Calculated properties

Formula; Symmetry; Case; Theory; Remark; Result
glassy Sc₂O₃; -; one He atom, most stable site in a single supercell, center 2.1 Å from the nearest unperturbed host atom, shortest guest–host distance d(He–Sc) = 2.14 Å; PBE0-D3(BJ) on r²SCAN+rVV10 geometries; "not checked against measurements; a learned potential made the glass"; energy of solution from the gas phase (negative if energetically favourable) 0.55 eV
cubic IrAl; Pm3̄m; one Br atom captured by the Ir monovacancy, Br coordinated by 8 Al and 5 Ir, vacancy formation energy included, Br referenced to Br₂ gas and removed Ir to elemental Ir; r²SCAN+rVV10 on rescaled r²SCAN geometries; "not checked against measurements; the real crystal is probably full of vacancies, unlike this ideal one"; "energy of solution ΔE_sol (ZPE not included) 6.22 eV; solution energy with zero-point vibrational energy (ZPVE) evaluated at the r2SCAN level 6.24 eV"